Q: What does DD-r²SCANH give for Cd₂GaLiTe₄ (I4̄2m) (constrained to the LiCd₂InTe₄ lattice)?
A: The calculated smallest direct gap is 2.171 eV.

Task: estimate the HSE result for InN₈ScY₆ (P2/m).
Answer: calculated smallest direct gap 1.474 eV

Q: What does CAM-B3LYP give for Cs₂F₆RbSc (Fm3̄m)?
A: The calculated smallest direct gap is 11.83 eV.

Task: estimate the GGA-PBEsol result for Au₂Mo₂O₇ (P1̄).
Answer: calculated smallest direct gap 0.866 eV

Q: What does evGW@r²SCAN give for HgI (I4/mmm)?
A: The calculated smallest direct gap is 3.490 eV.

Q: What does evGW@r²SCAN give for KScTe2 (P63/mmc)?
A: The calculated smallest direct gap is 3.328 eV.

Q: What does GW (G0W0 from LDA) give for BrInSe (P6₃mc)?
A: The calculated smallest direct gap is 2.453 eV.

Task: estimate the HSE result for BeFeSi (I4mm).
Answer: calculated smallest direct gap 2.058 eV and hole mass (harmonic mean over directions) 0.315 m_e